DFT results

| formula | symmetry | functional | La 5d electron count per atom (filled states) | lanthanum 5d band centre (filled states only, Fermi level at zero) [eV] | La 4f electron count per atom (filled states) | lanthanum 4f band centre (filled states only, Fermi level at zero) [eV] | Co 3d electron count per atom (filled states) | cobalt 3d band centre (filled states only, Fermi level at zero) [eV] |
|---|---|---|---|---|---|---|---|---|
| La6CoRu | R-3 | r²SCAN | 2.1 | -1.43 | 0.1 | -1.44 | 7.9 | -1.77 |